Simulation summary

Q: What does PBEsol give for AgZn2GaS4 [I-42m]?
A: The hole mass (harmonic mean over directions) is 0.448 m_e, the shear modulus (Hill average) is 28.40 GPa, the Young's modulus (Hill average) is 75.79 GPa, the elastic constant C11 is 100.5 GPa and the elastic constant C12 is 65.09 GPa.

Task: estimate the r2SCAN+rVV10 result for Mo substituting for Ru in pyrochlore Lu2Ru2O7 (1 out of 8).
Answer: substitution energy -2.75 eV

Task: estimate the HISS result for a thin (010)-oriented layer of BaSr2Ga2Si2 (~12 Å thick, indexed on the ordered crystal's axes, outermost Ba replaced by La).
Answer: work function 3.61 eV

Q: What does PBEsol give for FeCoAl2 [P4/mmm] (under +2.25% of biaxial strain in the (001) plane)?
A: The density of states within about 0.4 eV of the Fermi level is 0.809 states/eV per atom, the spin polarisation near the Fermi level is -38.64 % and the largest spin moment on one atom is 0.574 μB.